First-principles data

Task: estimate the PBEsol result for Si: silicon with 2 C and 1 Ni added, and 1 Si removed, structure 3c7b19.
Answer: ΔE vs. initial structure -0.22 eV